First-principles data

Calculations on ThCr2Si2-type BaRu₂As₂ with PBEsol yield a DOS near EF (about ±0.2 eV) of 0.342 states/eV per atom. With PBEsol, we obtain for W2Ta in Fmmm a DOS near EF (about ±0.2 eV) of 0.439 states/eV per atom and an average Fermi velocity of 7.836 10⁵ m/s. Calculations on ordered Hg₀.₇₅Zn₀.₂₅Te in Cmmm with WC yield a DOS near EF (about ±0.2 eV) of 0.424 states/eV per atom. With PBE, we obtain for NaCl-type thulium nitride (sheared by +2.4% between the [001] and [110] axes) a DOS near EF (about ±0.2 eV) of 3.509 states/eV per atom, an average Fermi velocity of 0.723 10⁵ m/s, a spin polarisation in the vicinity of the Fermi level of -92.92 %, a maximum atom-resolved spin moment of 1.714 μB, a total energy per atom referenced to zero strain of 2.857 meV/atom and a shear stress of 2.683 GPa. With LDA, we obtain for MoPdGe in P4/nmm a DOS near EF (about ±0.2 eV) of 0.644 states/eV per atom. Calculations on Ru₂Pt in Immm with AM05 yield a DOS near EF (about ±0.2 eV) of 0.774 states/eV per atom and an average Fermi velocity of 5.070 10⁵ m/s. With PBE, we obtain for TaRu₂Al in P4/mmm (sheared by +1.8% between the [100] and [001] axes) a DOS near EF (about ±0.2 eV) of 0.240 states/eV per atom, an average Fermi velocity of 4.502 10⁵ m/s, a total energy per atom referenced to zero strain of 1.633 meV/atom and a shear stress of 1.950 GPa. Measurements on unstrained CoFe (Pm-3m) find an ordered moment of 2.9 μB (for Fe). Calculations on CsCl-type CoFe (uniaxial [001] strain of +2.4%) with PBE yield a DOS near EF (about ±0.2 eV) of 0.681 states/eV per atom, an average Fermi velocity of 3.980 10⁵ m/s, a spin polarisation in the vicinity of the Fermi level of -53.89 %, a maximum atom-resolved spin moment of 2.805 μB, a total energy per atom referenced to zero strain of 3.543 meV/atom and a σ_uniaxial (tensile > 0) of 3.897 GPa. With PBEsol, we obtain for VCo₃N in Pm3̄m (+0.5% biaxial strain parallel to (001)) a DOS near EF (about ±0.2 eV) of 1.145 states/eV per atom, a spin polarisation in the vicinity of the Fermi level of 36.30 % and a maximum atom-resolved spin moment of 1.283 μB. Calculations on RuNiAl₃ in I4mm with PBE yield a DOS near EF (about ±0.2 eV) of 0.320 states/eV per atom. With PW91, we obtain for ScNbSi₂ in Pmc2₁ (-0.5% biaxial strain parallel to (001)) a DOS near EF (about ±0.2 eV) of 0.266 states/eV per atom. With r2SCAN, we obtain for CsCl-type indium monotelluride a DOS near EF (about ±0.2 eV) of 0.583 states/eV per atom and an average Fermi velocity of 7.347 10⁵ m/s. Calculations on ZrNbNi2 in Pm with rSCAN yield a DOS near EF (about ±0.2 eV) of 1.012 states/eV per atom and an average Fermi velocity of 1.959 10⁵ m/s. With LDA, we obtain for NbSSe in P3̄m1 a DOS near EF (about ±0.2 eV) of 0.881 states/eV per atom. With WC, we obtain for Ru₂PtNi in P3m1 a DOS near EF (about ±0.2 eV) of 1.272 states/eV per atom. Calculations on β-hafnium with PW91+SOC yield a DOS near EF (about ±0.2 eV) of 1.798 states/eV per atom and an average Fermi velocity of 3.871 10⁵ m/s.